First-principles data

| Crystal | Symmetry | Theory | Total magnetic moment per atom [Bohr magnetons per atom] |
|---|---|---|---|
| Ta2C | P-31m | r2SCAN meta-GGA | 0.00 |
| PdY2Sb2 | P-4m2 | r2SCAN+rVV10 | 0.00 |
| Mn2Fe3Al4 | I4/mmm | r2SCAN meta-GGA | 0.00 |
| YGa3N4 | Cm | r2SCAN meta-GGA | 0.00 |